At the LAK on r²SCAN geometries level, an O atom (bonded to 1 In and 2 Zn; 3.63 Å from the defect) at an O vacancy holding two H (charge +2; as one H on metal and a hydroxyl; the missing O was bonded to 1 In, 1 Ga and 1 Zn; nearest metals Ga at 2.1 Å, Zn at 2.2 Å, In at 2.7 Å, Ga at 2.8 Å and Zn at 3.1 Å) in In-Ga-Zn oxide (amorphous, 1:4:1 metal atomic ratio) (remark: such values missed their lab check; a learned potential made the glass) shows a NQCC C_Q for ¹⁷O of 5.15 MHz.
At the DFT-r2SCAN level, an O atom (bonded to 3 In and 1 Ga; 3.59 Å from the defect) at interstitial H (charge -1; as H on metal; nearest metals In at 1.8 Å, Zn at 2.7 Å, In at 2.9 Å, In at 3.3 Å and Ga at 3.3 Å) in In-Ga-Zn oxide (amorphous, 10:1:1 metal atomic ratio) (remark: such values missed their lab check; a learned potential made the glass; the structure isn't a minimum in HSE06; usually not the lowest form at this charge) shows a NQCC C_Q for ¹⁷O of -2.31 MHz and an asymmetry ηQ of the quadrupole coupling tensor of 0.33.
At the LAK on r²SCAN geometries level, an O atom (bonded to 2 In and 1 Ga at 1.86 to 2.06 Å) in amorphous InGaO_x (In/Ga = 1/1) (pristine, quenched model 7) (remark: such values missed their lab check; a learned potential made the glass) shows a NQCC C_Q for ¹⁷O of 4.97 MHz.
According to DFT-r2SCAN, an O atom (bonded to 1 Ga and 3 Zn; 3.94 Å from the defect) at interstitial H (charge +1; as a hydroxyl; nearest metals Zn at 2.5 Å, Ga at 2.5 Å, Zn at 2.6 Å, Zn at 2.9 Å and Zn at 3.1 Å) in amorphous GaZnO_x (Ga/Zn = 1/2) (remark: such values missed their lab check; a learned potential made the glass) has a NQCC C_Q for ¹⁷O of 2.46 MHz and an asymmetry ηQ of the quadrupole coupling tensor of 0.78.
At the LAK on r²SCAN geometries level, an O atom (bonded to 1 Ga and 2 Zn at 1.82 to 1.93 Å) in amorphous GaZnO_x (Ga/Zn = 2/1) (pristine, quenched model 7) (remark: such values missed their lab check; a learned potential made the glass) shows a NQCC C_Q for ¹⁷O of 2.80 MHz.
According to DFT-r2SCAN, an O atom (bonded to 1 In, 1 Ga and 1 Zn; 3.18 Å from the defect) at an O vacancy holding two H (charge 0; as two H on metals; the missing O was bonded to 3 In and 1 Ga; nearest metals Ga at 1.9 Å, In at 2.3 Å, In at 2.4 Å, In at 2.8 Å and Zn at 3.3 Å) in reduced-density amorphous InGaZnO₄ (ρ = 5.53 g cm⁻³) (remark: such values missed their lab check; a learned potential made the glass; includes a lasting rearrangement of the glass) has a NQCC C_Q for ¹⁷O of 4.11 MHz and an asymmetry ηQ of the quadrupole coupling tensor of 0.58.
According to LAK on r²SCAN geometries, an O atom (bonded to 4 In at 2.08 to 2.61 Å) in amorphous InZnO_x (In/Zn = 5/1) (pristine, quenched model 4) (remark: such values missed their lab check; a learned potential made the glass) has a NQCC C_Q for ¹⁷O of 3.37 MHz.
According to HSE06 on r²SCAN geometries, an O atom (bonded to 3 In and 1 Zn; 2.81 Å from the defect) at an O vacancy holding one H (charge -1; as H on metal; the missing O was bonded to 2 In and 2 Zn; nearest metals Zn at 1.9 Å, In at 2.2 Å, In at 2.3 Å, Zn at 2.3 Å and Zn at 3.0 Å) in amorphous In-Ga-Zn oxide (In:Ga:Zn = 3:1:1) (remark: such values missed their lab check; a learned potential made the glass; it may ionize in a larger cell; metals trap two of the electrons, and in HSE06 such forms are almost never as stable as charge +1) has a NQCC C_Q for ¹⁷O of 3.29 MHz.